m-HfO2, Y-Mg pair (Y_Hf–Mg_Hf)
functional: hybrid DFT (HSE06)
remark: the host may rearrange around Mg_Hf–Y_Hf(+1); the host may rearrange around Mg_Hf(+1)
pairing energy (Mg_Hf[+] + Y_Hf[0] -> (Mg_Hf–Y_Hf)[+], positive if bound): 0.87 eV